When a Zn atom (bonded to 5 O at 2.02 to 2.21 Å) in amorphous InGaZnO4 (cooled at 270 K/ps) (defect-free, quenched sample 3) is calculated with LAK on r2SCAN geometries (remark: such values missed their lab check; a learned potential made the glass), the ⁶⁷Zn NQCC (C_Q) is 18.8 MHz.